Calculated properties

Within r²SCAN, C on O's site next to N on O's site in monoclinic HfO2 (P21/c) (remark: a level of C_O–N_O may be missing) is found to have a metastable trap level E<sub>t</sub> − E<sub>v</sub> (4+/3+) of 0.15 eV, a metastable trap level E<sub>t</sub> − E<sub>v</sub> (+/0) of 2.99 eV, a metastable trap level E<sub>t</sub> − E<sub>v</sub> (0/-) of 2.89 eV, a metastable trap level E<sub>t</sub> − E<sub>v</sub> (-/2-) of 3.13 eV and a metastable trap level E<sub>t</sub> − E<sub>v</sub> (2-/3-) of 2.58 eV.
The Si<sub>Al</sub>-Si<sub>Al</sub> complex in zinc-blende aluminum arsenide was studied in HSE, where its metastable trap level E<sub>t</sub> − E<sub>v</sub> (2+/+) equals 1.74 eV, its metastable trap depth E<sub>c</sub> − E<sub>t</sub> (2+/+) equals 0.35 eV, its metastable trap level E<sub>t</sub> − E<sub>v</sub> (+/0) equals 1.65 eV and its metastable trap depth E<sub>c</sub> − E<sub>t</sub> (+/0) equals 0.45 eV.
Within HSE, the La<sub>Zr</sub>-V<sub>O</sub> complex in ordered Hf<sub>0.5</sub>Zr<sub>0.5</sub>O<sub>2</sub> (Pc) (chemically ordered alloy) is found to have a metastable trap level E<sub>t</sub> − E<sub>v</sub> (-/2-) of 5.24 eV, a metastable trap depth E<sub>c</sub> − E<sub>t</sub> (-/2-) of 0.34 eV, a metastable trap level E<sub>t</sub> − E<sub>v</sub> (2-/3-) of 5.16 eV and a metastable trap depth E<sub>c</sub> − E<sub>t</sub> (2-/3-) of 0.42 eV.
The N<sub>O</sub>-V<sub>In</sub> complex in IGZO (InGaZnO<sub>4</sub>) (P2/m) (chemically ordered alloy) was studied in r²SCAN (remark: N_O–v_In(+4) may not be converged), where its metastable trap level E<sub>t</sub> − E<sub>v</sub> (4+/3+) equals 0.28 eV.
A vacancy of O next to interstitial H in ZrSiO4 (I41/amd) was studied in HSE (remark: the atom fills the vacancy), where its metastable trap level E<sub>t</sub> − E<sub>v</sub> (2+/+) equals 0.56 eV, its metastable trap depth E<sub>c</sub> − E<sub>t</sub> (2+/+) equals 5.89 eV, its metastable trap level E<sub>t</sub> − E<sub>v</sub> (+/0) equals 5.48 eV and its metastable trap depth E<sub>c</sub> − E<sub>t</sub> (+/0) equals 0.97 eV.
Within r²SCAN, an O<sub>i</sub> center in bixbyite yttrium oxide is found to have a metastable trap level E<sub>t</sub> − E<sub>v</sub> (0/-) of 1.39 eV and a metastable trap level E<sub>t</sub> − E<sub>v</sub> (-/2-) of 1.04 eV.
The C<sub>O</sub>-Ca<sub>Ga</sub> complex in monoclinic gallium oxide was studied in HSE (remark: the host may rearrange around C_O–Ca_Ga(+1)), where its metastable trap level E<sub>t</sub> − E<sub>v</sub> (2+/+) equals 2.41 eV and its metastable trap depth E<sub>c</sub> − E<sub>t</sub> (2+/+) equals 1.77 eV.
C on O's site next to Cl on O's site in monoclinic ZrO2 (P21/c) was studied in HSE (remark: a level of C_O–Cl_O may be missing), where its metastable trap level E<sub>t</sub> − E<sub>v</sub> (2+/+) equals 2.84 eV, its metastable trap depth E<sub>c</sub> − E<sub>t</sub> (2+/+) equals 2.36 eV, its metastable trap level E<sub>t</sub> − E<sub>v</sub> (+/0) equals 3.00 eV, its metastable trap depth E<sub>c</sub> − E<sub>t</sub> (+/0) equals 2.21 eV, its metastable trap level E<sub>t</sub> − E<sub>v</sub> (0/-) equals 2.65 eV and its metastable trap depth E<sub>c</sub> − E<sub>t</sub> (0/-) equals 2.56 eV.
The P<sub>Si</sub>-P<sub>Si</sub> complex in β-silicon nitride was studied in r²SCAN, where its metastable trap level E<sub>t</sub> − E<sub>v</sub> (2+/+) equals 2.81 eV, its metastable trap level E<sub>t</sub> − E<sub>v</sub> (+/0) equals 1.64 eV, its metastable trap level E<sub>t</sub> − E<sub>v</sub> (0/-) equals 4.13 eV and its metastable trap level E<sub>t</sub> − E<sub>v</sub> (-/2-) equals 3.70 eV.
Within PBE0, a Zr<sub>Sc</sub> center in C-type scandium oxide is found to have a metastable trap level E<sub>t</sub> − E<sub>v</sub> (+/0) of 5.62 eV and a metastable trap level E<sub>t</sub> − E<sub>v</sub> (0/-) of 5.57 eV.
Within r²SCAN, the Be<sub>Ga</sub>-O<sub>As</sub> complex in zinc-blende gallium arsenide (F-43m) (remark: the host may rearrange around Be_Ga–O_As(-2)) is found to have a metastable trap level E<sub>t</sub> − E<sub>v</sub> (-/2-) of 0.79 eV.
Within HSE, a F<sub>i</sub> center in zinc-blende Si<sub>0.5</sub>Ge<sub>0.5</sub> (chemically ordered alloy) (remark: F_i(+1) can rearrange into a lower defect; F_i can rearrange into a lower defect) is found to have a metastable trap level E<sub>t</sub> − E<sub>v</sub> (+/0) of 0.83 eV and a metastable trap depth E<sub>c</sub> − E<sub>t</sub> (+/0) of 0.26 eV.
Within r²SCAN, the C<sub>O</sub>-F<sub>O</sub> complex in c-indium oxide (remark: the host may rearrange around C_O–F_O(+5); C_O–F_O(+5) may not be converged) is found to have a metastable trap level E<sub>t</sub> − E<sub>v</sub> (6+/5+) of 0.05 eV and a metastable trap level E<sub>t</sub> − E<sub>v</sub> (5+/4+) of 1.28 eV.
The C<sub>Ga</sub>-P<sub>N</sub> complex in hexagonal gallium nitride was studied in HSE (remark: C_Ga–P_N(+5) may not be converged; C_Ga–P_N can rearrange into a lower defect), where its metastable trap level E<sub>t</sub> − E<sub>v</sub> (5+/4+) equals 0.78 eV and its metastable trap depth E<sub>c</sub> − E<sub>t</sub> (5+/4+) equals 2.42 eV.
Within r²SCAN, the Zr<sub>Si</sub>-V<sub>O</sub> complex in quartz (silica) (P3<sub>2</sub>21) (remark: Zr_Si–v_O(+2) may not be converged) is found to have a metastable trap level E<sub>t</sub> − E<sub>v</sub> (2+/+) of 2.98 eV.
Within HSE, N on P's site next to P on In's site in zinc-blende InP (F-43m) is found to have a metastable trap level E<sub>t</sub> − E<sub>v</sub> (2+/+) of 0.79 eV, a metastable trap depth E<sub>c</sub> − E<sub>t</sub> (2+/+) of 0.56 eV, a metastable trap level E<sub>t</sub> − E<sub>v</sub> (+/0) of 0.47 eV and a metastable trap depth E<sub>c</sub> − E<sub>t</sub> (+/0) of 0.88 eV.
Within r²SCAN, the C<sub>O</sub>-Zr<sub>Al</sub> complex in α-alumina (R-3c) (remark: C_O–Zr_Al(+7) has rearranged away from the named sites; C_O–Zr_Al(+7) may not be converged; the host may rearrange around C_O–Zr_Al(+7)) is found to have a metastable trap level E<sub>t</sub> − E<sub>v</sub> (7+/6+) of 0.01 eV.
The Al<sub>Mg</sub>-Ga<sub>Mg</sub> complex in rock-salt magnesium oxide was studied in r²SCAN, where its metastable trap level E<sub>t</sub> − E<sub>v</sub> (2+/+) equals 4.72 eV and its metastable trap level E<sub>t</sub> − E<sub>v</sub> (+/0) equals 4.31 eV.
C on N's site next to C on N's site in wurtzite AlN (P63mc) was studied in r²SCAN, where its metastable trap level E<sub>t</sub> − E<sub>v</sub> (2+/+) equals 0.93 eV and its metastable trap level E<sub>t</sub> − E<sub>v</sub> (+/0) equals 0.66 eV.
Within r²SCAN, the P<sub>Si</sub>-H<sub>i</sub> complex in zircon-type hafnium silicate is found to have a metastable trap level E<sub>t</sub> − E<sub>v</sub> (2+/+) of 4.71 eV, a metastable trap level E<sub>t</sub> − E<sub>v</sub> (+/0) of 2.00 eV, a metastable trap level E<sub>t</sub> − E<sub>v</sub> (0/-) of 5.60 eV, a metastable trap level E<sub>t</sub> − E<sub>v</sub> (-/2-) of 4.64 eV and a metastable trap level E<sub>t</sub> − E<sub>v</sub> (2-/3-) of 6.28 eV.
Cl on O's site in Cu2O (Pn-3m) was studied in r²SCAN (remark: the host may rearrange around Cl_O(-1)), where its metastable trap level E<sub>t</sub> − E<sub>v</sub> (0/-) equals 0.40 eV.
The C<sub>B</sub>-Mg<sub>B</sub> complex in zinc-blende boron nitride was studied in r²SCAN, where its metastable trap level E<sub>t</sub> − E<sub>v</sub> (0/-) equals 4.90 eV and its metastable trap level E<sub>t</sub> − E<sub>v</sub> (-/2-) equals 4.89 eV.
Sr on La's site next to a vacancy of La in hexagonal La2O3 (P-3m1) was studied in r²SCAN (remark: the host may rearrange around Sr_La–v_La(0)), where its metastable trap level E<sub>t</sub> − E<sub>v</sub> (0/-) equals 0.60 eV.
Within r²SCAN, N on O's site next to a vacancy of O in anatase TiO2 (I41/amd) (remark: a level of N_O–v_O may be missing) is found to have a metastable trap level E<sub>t</sub> − E<sub>v</sub> (6+/5+) of 1.40 eV, a metastable trap level E<sub>t</sub> − E<sub>v</sub> (5+/4+) of 1.17 eV, a metastable trap level E<sub>t</sub> − E<sub>v</sub> (4+/3+) of 1.48 eV and a metastable trap level E<sub>t</sub> − E<sub>v</sub> (3+/2+) of 0.82 eV.